Computed values

InIr4Ca2Ge3 [C222], Cu atom occupying a Ge lattice site (5-fold site), sublattice concentration 1/9 by r²SCAN => cell length a 5.969 Å, lattice parameter b 5.971 Å, cell parameter along the c axis 10.47 Å, average bond length at the dopant site (5 nearest neighbors) 2.519 Å, relative change in volume per atom -0.095 %
Sn3Ge2Si2 [P1], Al atom occupying a Si lattice site (next to 3 Ge and 1 Si), sublattice concentration 1/8 by r²SCAN => cell length a 4.197 Å, lattice parameter b 9.534 Å, cell parameter along the c axis 10.41 Å, average bond length at the dopant site (4 nearest neighbors) 2.499 Å, relative change in volume per atom 0.431 %
InLa3O6 [Cmc21], Fe atom occupying an In lattice site, sublattice concentration 1/4 by HSE06 => cell length a 9.436 Å, lattice parameter b 11.87 Å, cell parameter along the c axis 5.793 Å, average bond length at the dopant site (4 nearest neighbors) 1.897 Å, relative change in volume per atom -0.783 %
alpha-WO3 [P4/ncc], Er atom occupying a W lattice site, Er doping level: 25% by PBEsol => cell length a 5.395 Å, cell parameter along the c axis 8.039 Å, average bond length at the dopant site (5 nearest neighbors) 2.102 Å, relative change in volume per atom 7.873 %
SnZrBa2O6 [I4/mmm], H atom occupying an O lattice site, sublattice concentration 1/18 by r²SCAN => cell length a 5.922 Å, cell parameter along the c axis 8.404 Å, average bond length at the dopant site (2 nearest neighbors) 2.195 Å, relative change in volume per atom 1.943 %
Lu2Ge2O7 [C2/m] by HSE06 => cell length a 6.863 Å, lattice parameter b 9.040 Å, cell parameter along the c axis 4.960 Å, theoretical density 6.710 g/cm3, average nearest-neighbor distance 1.828 Å, ∠(a, c) of the conventional cell 102.5 deg
TcNa2I6 [R-3], Br atom occupying an I lattice site, sublattice concentration 1/24 by r²SCAN+rVV10 => cell length a 7.482 Å, cell parameter along the c axis 18.79 Å, average bond length at the dopant site (3 nearest neighbors) 2.791 Å, relative change in volume per atom -0.807 %
CsCl-type RuSi [Pm-3m], Re substituting for Si, 1 in 16 by r²SCAN => cell length a 2.929 Å, average bond length at the dopant site (8 nearest neighbors) 2.584 Å, relative change in volume per atom 1.534 %